DFT results

| compound | space group | system | theory | remark | result |
|---|---|---|---|---|---|
| Sc$_{5}$MnCu$_{4}$ | P4/mmm | - | r2SCAN + spin-orbit coupling | - | anisotropy constant K 0.029 MJ/m³; MCA energy 0.032 meV per magnetic atom |
| C$_{20}$H$_{5}$F$_{5}$ | P$\bar{1}$ | - | r2SCAN+rVV10 | - | average Bader charge of H 0.05 e |
| TiRhPtAl | I-4m2 | - | DFT-r2SCAN | - | principal component of the electric field gradient at the platinum site -1.89 ×10²¹ V/m²; EFG asymmetry parameter η at the Pt site 0.00 |
| AlVO$_{4}$ | P$\bar{1}$ | Mo atom occupying a vanadium lattice site (Mo$_{V}$), 2i, frac. coords. 0.48 0.2 0.38, growth conditions minimizing the defect's E$_{form}$ | r2SCAN with HSE06 band edges | further charges may be stable | defect formation energy ΔH$_{D}$,q (q = +1, E$_{F}$ = E$_{V}$) -2.55 eV |
| Hf$_{3}$Fe$_{2}$Pd | P4/mmm | - | r2SCAN + spin-orbit coupling | - | anisotropy constant K 0.74 MJ/m³; MCA energy 0.23 meV per magnetic atom |
| Ba3Sn2 | P43212 | - | DFT-r2SCAN | - | hole Fröhlich coupling constant 0.629; h⁺ polaron binding energy 7.3 meV; hole-polaron mass m$_{pol}$ 1.0 m_0 |
| RbLiMoO4 | Cc | electrons | HSE06 + spin-orbit coupling | The electrons are so heavy that they may hop rather than move in bands, which the calculation assumes | S (300 K, doping 1e+21 cm⁻³) -176 μV/K |
| MgNiIr | Imma | - | DFT-r2SCAN | - | principal component of the electric field gradient at the iridium site -17.5 ×10²¹ V/m²; EFG asymmetry parameter η at the Ir site 0.20; magnitude of e²qQ/h at the Ir site 345 MHz; highest-frequency Ir NQR line 174 MHz |